Computed values

Formula & Symmetry & System & Functional & Seebeck coefficient with 10¹⁹ electrons per cm³ at 600 K by AMSET [μV/K] & Peak power factor with electrons at 600 K by AMSET [μW/(cm K²)] & Peak power factor with electrons at 600 K by AMSET along the best axis [μW/(cm K²)] & Ratio of the best axis's peak power factor with electrons at 600 K by AMSET to the worst axis's at that doping & Peak figure of merit with electrons at 600 K for an assumed lattice \\
\hline
Tl$_{3}$InTe$_{4}$ & I$\bar{4}$2m, no. 121 & temperature: 600, bands: hse06, carriers: electrons, doping: 19 & AMSET without the carriers' screening of phonons (r²SCAN's bands fitted to HSE06's, with spin-orbit coupling) & -267 & 13.3 & 17.5 & 1.6 & 0.56 \\